* CdAlInO4 (Imma): DFT-HSE06 energy of formation -1.98 eV per atom
* Mg2ZnCdSSe3 (Cm): MS1 (remark: doubtful: it includes the strain energy of another functional's geometry) energy of formation -1.04 eV per atom
* ZrSSe (Pnma): DFT-r2SCAN energy of formation -1.62 eV per atom
* ZrTiNb2Ni4Si8 (I4mm): DFT-HSE06 (remark: doubtful: it includes the strain energy of another functional's geometry) energy of formation -0.62 eV per atom
* Sc5PBi4 (Immm): GAM (remark: doubtful: it includes the strain energy of another functional's geometry) energy of formation -0.23 eV per atom
* iron chromium sulfide (C2/m): DFT-HSE06 (remark: doubtful: it includes the strain energy of another functional's geometry) energy of formation -0.22 eV per atom [lab value: FeCr2S4 (daubreelite, Fd-3m): formation enthalpy -566.8 kJ/mol, or -0.8392 eV/atom (298.15 K)]
* KBaHgSb (F-43m): DFT-PBEsol energy of formation -0.67 eV per atom
* Mg2GaIn3O8 (R3m): MACE-MPA-0 (machine-learned potential) energy of formation -2.06 eV per atom